| Formula | Space group | Method | Remark | Volume [Å³/atom] |
|---|---|---|---|---|
| AlCr3 | Fm-3m | r²SCAN | doubtful | 14 |
| Cd4S3Se | R3m | r²SCAN | - | 26 |
| MnNiYZn | R3m | vdW-DF-C09 | - | 17 |
| Sc6SbAs2Se3 | C2/m | r2SCAN+SOC | - | 21 |